Computed values

We ran r²SCAN+rVV10 on one H2O molecule in amorphous SiO_x (x = 1.5) in a supercell of composition Si44O66 (at the bottleneck of one simulation cell, within a ring of 7 Si and 6 O, centered 1.92 Å from the nearest atom of the unperturbed glass, shortest contact H···O 1.60 Å) (remark: the glass is a bond-switching model) and found that its hop length is 2.4 angstrom, its largest shift in position of a glass atom from before to after the hop is 0.6 angstrom, its saddle-point energy of that single hop relative to its higher-energy endpoint (lower-precision settings) is 0.09 eV and its migration energy Em for that individual jump from its deeper side, computed with coarser settings is 0.69 eV.
When the reaction AlH* → Al* + H* on Rh(111) is calculated with r²SCAN+rVV10//rev-vdW-DF2 (remark: the same calculation in rev-vdW-DF2 missed its lab check; an earlier saddle may be higher; the slab's lower magnetic state isn't used), the activation energy from the adsorbed reactant is 0.09 eV.
We ran r²SCAN+rVV10 on EtSH adsorbed on Ir(111), with a quarter layer of O in fcc hollows (2×2) (associative (non-dissociative) adsorption at 0.98 nm⁻²) and found that its surface deformation energy is 0.14 eV, its deformation energy of the adsorbate is 0.03 eV, its interaction energy between the deformed adsorbate and the deformed surface is -2.04 eV and its non-local dispersion part of the adsorption energy is -0.41 eV.
We ran optB88-vdW//r²SCAN+rVV10 on the reaction MoO2Cl2 → MoOCl2* + O* at a full inhibitor layer of acetylacetone (enol) (bound by Hacac → C5H7O2* + ½ H2; 3.3 per nm²) on bare Mo(110) (1.54 nm² cell) (remark: not checked against measurements; from a constrained structure, not a true saddle; the inhibitors move aside, over an unknown barrier; the top may be a constrained point on the way into the layer) and found that its ETS relative to the separated reactants is -0.04 eV and its change in transition-state energy on inhibition, inhibited minus uninhibited, most favourable site on each surface is 4.59 eV.
We ran HSE06 on r²SCAN geometries on BaTiO3 [P4mm] (tetragonal perovskite structure, in tension along [001], other stresses relaxed) (remark: the same calculation in r2SCAN missed its lab check; in r2SCAN the structure is unstable, or nearly so, even before it's strained; another distortion may set in much earlier; the structure may change to another form before the highest stress; the functionals may not fail in the same way; earlier instabilities weren't tested) and found that its theoretical tensile strength (estimated at the strain of the r2SCAN stress peak) is 17.7 GPa.
When one ruthenium atom adsorbed on the (0001) surface of ruthenium already carrying 5.9 phosphorus atoms per square nanometer (supercell area of 1.02 nm²) is calculated with r²SCAN+rVV10//rev-vdW-DF2 (remark: the same calculation in rev-vdW-DF2 missed its lab check on clean surfaces; the surface itself rearranges), the formation energy relative to the Ru bulk phase is 0.30 eV and the E_ads − E_ads(clean surface), positive if weaker is -1.07 eV.
When the reaction SiMe3(NMe2) → SiMe3* + NMe2* (dissociative adsorption) on bare Cu(110) (1.08 nm² cell) is calculated with r²SCAN+rVV10, the Bader charge of the reacting Cu atom at the transition state is 0.16 e, the Bader charge of the reacting Si atom at the transition state is 2.49 e and the Bader charge of the reacting N atom at the transition state is -1.20 e.
When polar orthorhombic (Pca21) HfO2 with Mn on 3.12% of the cation sites and compensating vacancies on 1.56% of the O sites (stress-free, one quasi-random Hf31MnO63 cell, uniform polarization reversal through the tetragonal structure) is calculated with r²SCAN (remark: the same calculation in r2SCAN+rVV10 missed its lab check; real films switch at far lower fields), the homogeneous-switching coercive field from the path's steepest slope, forward is 16.4 MV/cm and the Ec,int from the path's maximum slope, backward direction is 14.0 MV/cm.